- amorphous In-Ga-Zn-O (In:Ga:Zn = 1:1:2), Zn atom (bonded to 4 O; 3.92 Å from the defect) at an O vacancy holding one H (charge +1; as H on metal; the missing O was bonded to 1 In, 1 Ga and 1 Zn; nearest metals Ga at 1.6 Å, In at 2.1 Å, Zn at 2.4 Å, Zn at 3.2 Å and Zn at 3.3 Å): r²SCAN (remark: not checked against measurements; a learned potential made the glass; without the cell's charged background, about 0.2 eV higher per unit of positive charge; with the core hole its sign may differ) Zn 1s XPS binding energy shift (initial-state approximation) referenced to the mean of all Zn sites in the defect-free film 0.02 eV, Zn 1s binding energy shift in the initial-state approximation, relative to the same atom without the defect 0.06 eV
- F-transfer step from adsorbed IrF6 to the Ir(111) surface, IrF6* → IrF5* + F*: rev-vdW-DF2 (remark: this method puts whole depositions too far uphill) reaction energy with each species adsorbed separately -0.72 eV
- orthorhombic Ti3B4 (#71), r²SCAN geometry, a < b < c setting: r2SCAN + Boltzmann transport with a constant mean free path (remark: not checked against measurements) transverse ordinary magnetoresistance Δρ/ρ0 (three-axis mean, B × mean free path = 100 T·nm) 1.3 %, transverse ordinary magnetoresistance Δρ/ρ0 (three-axis mean, B × mean free path = 1000 T·nm) 35 %, longitudinal orbital MR (three-axis average, field × mean free path = 100 T nm) 0.45 %, longitudinal orbital MR (three-axis average, field × mean free path = 1000 T nm) 11 %
- tetragonal rutile tin dioxide, iron interstitial defect (Fe_{i}), within the relaxation time approximation at 300 K, 1 × 10^20 defects per cm^3, each with charge +3 and 5 unpaired electrons, no scattering by free carriers: HSE06 (partly with r2SCAN force constants) + T-matrix and Boltzmann transport (remark: the same calculation in r2SCAN missed its lab check on dopants that give free carriers; the defect's scattering is probably a little low; leaves out scattering by the defect's spin or reorientation) phonon frequency at 50% thermal conductivity accumulation 2.2 THz, MFP at the 50% point of the phonon thermal conductivity accumulation function 88 nm
- polar o-Hf0.5Zr0.5O2 with 6.25% of the cations replaced by Ti, σ = 0, one Hf15Zr15Ti2O64 SQS supercell, coherent polarization reversal with polar/spacer layer exchange: r²SCAN (remark: the same calculation in r2SCAN+rVV10 missed its lab check; another path to the same state is lower; real films switch at far lower fields) forward-switching intrinsic Ec, from the steepest gradient of the energy–polarization path 9.9 MV/cm, intrinsic coercive field from the maximum slope of the switching path, backward 10.1 MV/cm
- cation-codoped polar orthorhombic HfO2 containing La (3.12% of cation sites) and Ta (3.12% of cation sites), σ = 0, one Hf30LaTaO64 SQS supercell, coherent polarization reversal with polar/spacer layer exchange: r2SCAN+rVV10 (remark: this method missed its lab check; another path to the same state is lower; real films switch at far lower fields) forward-switching intrinsic Ec, from the steepest gradient of the energy–polarization path 14.4 MV/cm, intrinsic coercive field from the maximum slope of the switching path, backward 15.5 MV/cm
- InAs (indium arsenide), chromium substitutional on indium (CrIn): r2SCAN+rVV10 with HSE06 band edges (remark: spin-orbit coupling matters here, and is left out; less sure for a partly filled d or f shell; this method missed its lab check) (+1/0) charge transition level above the VBM 0.24 eV, (+1/0) charge transition level below the CBM 0.19 eV [experimental value: InAs (F-43m): defect level below the conduction band = 160 meV (for Cr, donor)]
- amorphous InGaZnO4 bearing 6.9 OH groups per square nanometer, surface Ga atom (bonded to 3 O, and to C of the adsorbate; 1.9 Å below the adsorbate-free surface's top heavy atom) beside reacted AlMe3 (split into C2H6Al (on O) and CH3 (on Ga)), adsorbed at an areal density of 0.86/nm²: r2SCAN ΔSCF on r2SCAN+rVV10 geometries (remark: its lab check passed, but had no case like this; one small patch, and a learned potential made the glass; the surface is metastable, as it has a lower form; its calibration, in a metal, may not carry over; other products may be lower) Ga 2p3/2 XPS peak position on a binding-energy scale zeroed at the adsorbate-free surface's vacuum level and calibrated with one measured line 1121.61 eV
- clean TiN (100) facet, reaction MoF6 → MoF5* + F* at a full inhibitor layer of 3-hexyne (bound by hexyne → C6H9* + ½ H2; 2.8 per nm²), less one molecule per cell,, in-plane cell area 1.78 nm²: r2SCAN+rVV10 (remark: an unconfirmed saddle; its electronic state is in doubt) reacting Mo-F distance at the transition state 2.78 Å, reacting F-Ti distance at the transition state 1.94 Å
- gas-phase dissociation AlMe2(CH2SiMe3)⁻ → AlMe2⁻ + CH2SiMe3: ωB97M-V//ωB97X-D3(BJ) (remark: not checked against measurements; the ion is at best metastable) ΔE of dissociation at 0 K 2.72 eV
- gas-phase reaction InMe2Cl + HF → InMeFCl + CH4: PBE0-D3(BJ) magnitude of the imaginary vibrational frequency at the first-order saddle point 1048 cm^-1, interatomic distance between fluorine and hydrogen in the transition state, for the bond that breaks 1.155 Å, interatomic distance between indium and carbon in the transition state, for the bond that breaks 2.337 Å, transition-state C-H bond length (bond being formed) 1.429 Å, transition-state In-F bond length (bond being formed) 2.209 Å
- amorphous InZnO_x (In/Zn = 1/5), In atom (bonded to 5 O; 3.49 Å from the defect) at an O vacancy holding one H (charge -1; as H on metal; the missing O was bonded to 3 In; nearest metals In at 2.1 Å, In at 2.1 Å, In at 2.3 Å, In at 3.5 Å and Zn at 3.5 Å): r²SCAN (remark: such values missed their lab check, which had only other elements; a learned potential made the glass; it may ionize in a larger cell; metals trap two of the electrons, and in HSE06 such forms are almost never as stable as charge +1) nuclear quadrupole interaction constant C_Q(¹¹⁵In) 308 MHz, asymmetry parameter of the nuclear quadrupole interaction 0.28
- hydrogenated amorphous carbon (a-C:H) with 36% H (modelled as C96H54), one Ne atom: r2SCAN+rVV10 (remark: not checked against measurements; the glass is a bond-switching model) median activation energy of permeability for 5 model cells (peak of the lowest-barrier path across the glass, gas-phase reference) 0.77 eV, zero-point-corrected permeation barrier (maximum along the most favorable pathway through the glass, referenced to the isolated gas-phase species, median of 5 simulation cells) 0.80 eV, median of ETS − E_min for diffusion over 5 cells (TS: highest point of the easiest path through the glass, min: lowest-energy site) 0.85 eV, diffusion barrier including zero-point energy, from the lowest-energy site to the top of the easiest path through the glass (median over 5 cells) 0.86 eV
- bare m-ZrO2(-111) surface, Hf atom (bonded to 3 N and 5 C, and to 2 O of the surface) of intact adsorbed HfCp(NMe2)3, adsorbed at an areal density of 0.75/nm²: r2SCAN+rVV10 height above the topmost non-hydrogen atom of the adsorbate-free surface 1.7 Å
- bare Co(0001), tetrakis(dimethylamido)hafnium adsorbed on a full inhibitor layer of butanethiol (bound by BuSH → C4H9S* + ½ H2; 6.1 per nm²), 1.47 nm² cell: optB88-vdW//r2SCAN+rVV10 (remark: not checked against measurements) energy of molecular adsorption, with negative values meaning bound -0.69 eV
- isolated Ge⁰–Re⁰ atom pair, lowest unrestricted SCF solution located: scalar-relativistic r2SCAN 2M_S at R = 0.35 Å 1, 2M_S at R = 0.4 Å 1, 2M_S at R = 0.45 Å 1, 2M_S at R = 0.5 Å 1, 2M_S at R = 0.6 Å 1, 2M_S at R = 0.7 Å 1